We ran GGA-PBE on a monoclinic ordered Hf0.5Zr0.5N(010) slab [C2/m, monoclinic] (d_slab = 7.9 Å) and found that its surface energy per unit area is 2.45 J/m^2.
We ran spline MEAM (force field) on an omega-titanium(11-20) slab (d_slab = 9.0 Å) and found that its surface energy per unit area is 1.57 J/m^2. As measured, Ti (phase not stated) has a mean surface energy of 1.7 J/m² (high temperature, printed temperature unit doubtful).
We ran GGA-PBEsol on the (110) surface of WMoN [I41md] (7.5 Å film) and found that its surface energy per unit area is 3.02 J/m^2.
We ran GGA-PBE on a tetragonal ordered Zr0.5Ti0.5N(110) slab [P4/mmm, tetragonal] (d_slab = 4.5 Å) and found that its surface energy per unit area is 1.30 J/m^2.
When the (10-10) surface of Mg3Li2Au [P-3m1] (4.0 Å film) is calculated with SevenNet-0 (machine-learned potential), the surface energy per unit area is 0.67 J/m^2.
We ran GGA-PBE on a δ-titanium hydride(111) slab [Fm-3m, cubic] (d_slab = 23.0 Å) and found that its surface energy per unit area is 1.30 J/m^2.
When a monoclinic ordered Zr0.5Ti0.5O2(001) slab [P2/c, monoclinic] (d_slab = 7.7 Å) is calculated with PET-OMat-S+D3(BJ) (machine-learned potential), the surface energy per unit area is 1.23 J/m^2.
We ran PET-OMat-S (machine-learned potential) on an orthorhombic PtPd5Si3(010) slab [Amm2, orthorhombic] (d_slab = 11.2 Å) and found that its surface energy per unit area is 1.36 J/m^2.
We ran PBEsol+D3 on an orthorhombic InGaAlAs3(100) slab [Imm2, orthorhombic] (d_slab = 10.3 Å) (remark: doubtful: it includes the strain energy of another functional's geometry) and found that its surface energy per unit area is 0.84 J/m^2.
We ran SevenNet-l3i5 (machine-learned potential) on the (110) face of W (tungsten) (d_slab = 9.0 Å) and found that its surface energy per unit area is 3.24 J/m^2. As measured, W (Im-3m) has a mean surface energy of 2.9 J/m².
When the (11-20) surface of TiO [P-6m2] (7.0 Å film) is calculated with GGA-PBEsol, the surface energy per unit area is 2.45 J/m^2.
We ran PET-MAD-S 1.6 (machine-learned potential) on a rhombohedral ordered Hf0.5Zr0.5C(11-20) slab [R-3m, rhombohedral] (d_slab = 8.2 Å) and found that its surface energy per unit area is 3.66 J/m^2.